First-principles data

compound	space group	system	method	remark	distance between the Ru-Si neighbours that the load stretches most (at 27% tensile strain) [Å]	distance between the Ru-Si neighbours that the load stretches most (at 30% tensile strain) [Å]	distance between the Ru-Si neighbours that the load stretches most (at 33% tensile strain) [Å]	distance between the Ru-Si neighbours that the load stretches most (at 36% tensile strain) [Å]	distance between the Ru-Si neighbours that the load stretches most (at 39% tensile strain) [Å]	distance between the Ru-Si neighbours that the load stretches most (at 42% tensile strain) [Å]
RuSi	Pm-3m	in uniaxial strain normal to (111), lateral lattice held	r2SCAN	past the first instability in r2SCAN	3.204	3.280	3.355	3.431	3.507	3.582